DFT results

formula  space group  system  method  result  experimental value
RbBa2LuS4  Cmmm  -  DFT-HSE06  calculated VBM–CBM gap 3.06 eV  -
ThCrB4  Pbam, No. 55  -  DFT-r2SCAN  solar absorptivity of a planar surface 53 %; LSPR quality factor −ε′/ε″ (λ = 633 nm) 0.00; 633 nm reflectivity 44 %; difference in %R between polarizations (λ = 633 nm) 4 points; ratio of the second-largest to the largest principal plasma energy 0.75  -
NaHf3P4  R-3m, No. 166  -  DFT-r2SCAN  crystal density 7.26 g/cm³; decomposition energy ΔEd (compound minus competing phases) 19 meV per atom; cohesive energy of the solid 5.40 eV/atom; density of states at the Fermi level 0.21 per eV per atom  -
MgPdPtSn2  P3m1, No. 156  -  DFT-r2SCAN  crystal density 9.45 g/cm³; cohesive energy of the solid 4.18 eV/atom; density of states at the Fermi level 0.189 per eV per atom  -
BiMg3Br3  Pm-3m, No. 221  -  DFT-HSE06  calculated minimum direct energy gap 1.72 eV  -
In3I2Cl  Cmcm, No. 63  -  r2SCAN+rVV10, averaged at 300 K  avg. mh* 0.29 m_e  -
Zn2P2Se6  R-3  -  rev-vdW-DF2  atomic volume 22.9 Å³/atom  -
Ca2PdH5  Immm, No. 71  wavelength: 633, thickness: 10  r2SCAN+rVV10  plasma energy (minimum over polarisation directions) 0.38 eV; photon-energy span of the optically clear window above the lowest-lying plasmon mode 0.36 eV; 633 nm reflectivity 43 %; LSPR quality factor −ε′/ε″ (λ = 633 nm) 0.00; CIE 1976 lightness (L*) 71; redness (a*) -5  -
GeAs4S4  I41/a, No. 88  -  r2SCAN+rVV10  crystal density 3.82 g/cm³; decomposition energy ΔEd (compound minus competing phases) 61 meV per atom; cohesive energy of the solid 3.32 eV/atom  -
NaIrPbH6  P4/nmm, No. 129  -  at 0 K, the Pockels tensor  largest clamped electro-optic coefficient 0.00 pm/V; highest ratio of constant-strain n³r to relative permittivity along the field 0.00 pm/V; n³r^S in the optimum orientation 0.0 pm/V  -
TlC2O2  Fmm2  -  r2SCAN+rVV10  atomic volume 16.5 Å³/atom  -
Rh2BiAs  Pmn21  -  r2SCAN with the coupling to phonons  linear specific heat coefficient at the r2SCAN level 6.44 mJ/(mol K²)  -
Zr2Ge2SbTe  P21/m  -  DFT-r2SCAN  crystal density 7.43 g/cm³; decomposition energy ΔEd (compound minus competing phases) 13 meV per atom; cohesive energy of the solid 4.75 eV/atom; density of states at the Fermi level 0.27 per eV per atom  -
ordered Ge0.5Si0.5S2  P-42c, No. 112  -  DFT-HSE06  calculated VBM–CBM gap 2.16 eV  -
rhombohedral germanium selenide  -  -  optB86b-vdW  E_form -0.25 eV/atom  GeSe (Pnma): formation enthalpy -50.3 kJ/mol, or -0.261 eV/atom (298.15 K, fluorine combustion calorimetry)
KH2BrCl2  Imm2  -  DFT-HSE06  calculated minimum direct energy gap 6.29 eV  -
Zr2Rh  I4/mmm, No. 139  -  r2SCAN+rVV10  solar absorptivity of a planar surface 39 %; LSPR quality factor −ε′/ε″ (λ = 633 nm) 0.00; 633 nm reflectivity 59 %; T_vis (daylight, 10 nm thick film) 17 %; difference in %R between polarizations (λ = 633 nm) 2 points; mean interband contribution to Im ε between 800 and 2500 nm 43.3  -
ReTeS  F-43m, No. 216  -  DFT-HSE06  calculated VBM–CBM gap 0.61 eV  -
SiSe2  Pna21  -  DFT-HSE06  calculated minimum direct energy gap 3.16 eV  -
LaPtIn  P-62m, No. 189  -  DFT-r2SCAN  E_form -1.10 eV/atom  -
Mo3P2S2  R3m, No. 160  -  DFT-r2SCAN  crystal density 5.95 g/cm³; decomposition energy ΔEd (compound minus competing phases) 33 meV per atom; cohesive energy of the solid 5.02 eV/atom; density of states at the Fermi level 0.30 per eV per atom  -
HfTi2O3N2  Cmcm, No. 63  -  DFT-r2SCAN  crystal density 5.90 g/cm³; cohesive energy of the solid 6.95 eV/atom  -
Ba(BrO3)2  Cm  -  at 0 K, r2SCAN+rVV10  largest clamped electro-optic coefficient 10.48 pm/V; largest product of refractive index cubed and clamped Pockels coefficient 49.4 pm/V; best-direction ratio of clamped n³r to the dielectric constant along the field 9.81 pm/V  -
ThGaH  Cmcm, No. 63  -  r2SCAN+rVV10  crystal density 9.70 g/cm³; cohesive energy of the solid 4.63 eV/atom; density of states at the Fermi level 0.202 per eV per atom  -